First-principles data

LDA predicts that the YTiIr2Al(100) surface (I-4m2) (8.0 Å thick layer) has a calculated band gap of 0.00 eV. HSE06 predicts that the SnGe4S2Te3(11-20) surface (R3m) (6.1 Å thick layer) has a calculated band gap of 1.14 eV.